Computed values

1. Ni<sub>3</sub>MgO<sub>7</sub> in P-1: r²SCAN formation enthalpy -1.22 eV atom⁻¹
2. half-Heusler PtMgSb: r²SCAN ρ<sub>ph</sub>(300 K) along the best-conducting direction (r2SCAN) 11.71 uOhm cm, ratio of the largest to the smallest principal resistivity calculated with r2SCAN 1.00, Ziman resistivity ρ<sub>e</sub>-ph at T = 77 K (r²SCAN) 2.15 uOhm cm, temperature coefficient of resistivity (TCR) due to electron-phonon scattering at room temperature, calculated with r2SCAN 0.353 % per K, Drude momentum relaxation time at room temperature calculated with r²SCAN 10.6 fs, r2SCAN plasma frequency 6.28 eV